First-principles data

Within r2SCAN+rVV10, a Cu monomer on Ag(111) is found to have a nearest Ag neighbor distance in the transition-state geometry of the most favorable hop of 2.46 angstrom, a height h at the TS of the most favorable hop, above the top atom of the clean surface of 1.82 angstrom, an atoms-in-molecules (AIM) charge at the saddle point of the minimum-barrier hop of 0.05 e and an abs(m$_s$) of the adatom from Hirshfeld partitioning, saddle point of the lowest-barrier hop of 0.00 Bohr magnetons.

an isolated Cu adatom on one Ag layer pseudomorphic with W(110) was studied in r2SCAN+rVV10 (remark: the clean slab's structure differs between functionals; the added element's arrangement is assumed), where its nearest Ag neighbor distance in the transition-state geometry of the most favorable hop equals 2.46 angstrom, its height h at the TS of the most favorable hop, above the top atom of the clean surface equals 1.91 angstrom, its atoms-in-molecules (AIM) charge at the saddle point of the minimum-barrier hop equals 0.04 e and its abs(m$_s$) of the adatom from Hirshfeld partitioning, saddle point of the lowest-barrier hop equals 0.00 Bohr magnetons.

a single Ru adatom on one layer of pseudomorphic Ag on Pt(111) was studied in PBEsol (remark: the added element's arrangement is assumed), where its nearest Ag neighbor distance in the transition-state geometry of the most favorable hop equals 2.57 angstrom, its height h at the TS of the most favorable hop, above the top atom of the clean surface equals 1.98 angstrom, its atoms-in-molecules (AIM) charge at the saddle point of the minimum-barrier hop equals 0.18 e and its abs(m$_s$) of the adatom from Hirshfeld partitioning, saddle point of the lowest-barrier hop equals 2.62 Bohr magnetons.

an isolated Cu adatom on one Ag layer pseudomorphic with Mo(110) was studied in r2SCAN+rVV10 (remark: the clean slab's structure differs between functionals; the added element's arrangement is assumed), where its d(ad–Ag), shortest, most stable site equals 2.51 angstrom, its vertical distance above the outermost atom of the clean surface, at the minimum-energy site equals 1.77 angstrom, its Bader charge at the lowest-energy site equals 0.04 e and its absolute Hirshfeld spin moment of the adatom at its most stable site equals 0.00 Bohr magnetons.